elementary step MoOF$_{4}$* + Si* → MoOF$_{3}$* + SiF* on Mo(110); RPBE//rev-vdW-DF2 (remark: this method puts whole depositions too far uphill); reaction energy (each species adsorbed separately) -1.24 eV
reaction CHC* → CH* + C* on Ru(0001) precovered with 3.9 CO per nm², A = 1.02 nm²; rev-vdW-DF2 (remark: not checked against measurements); reaction energy (each species adsorbed separately) -0.12 eV